Simulation summary

When a Ga dangling bond with N_3 back-bonding and an added H, near the Si3N4/GaN interface on the polar faces (0.6 Å into the GaN from interface 1, the Ga face, (0001), of GaN against Si3N4) is calculated with TASK (remark: one site in one model; a lower structure may be missing; the passivant doesn't stay bonded at the defect; a form with H as a separate proton is probably lower; the defect moves or rebonds away from this site; the same calculation in HSE06 missed its lab check), the ε(0/-2) − E_VBM, GaN is 2.71 eV.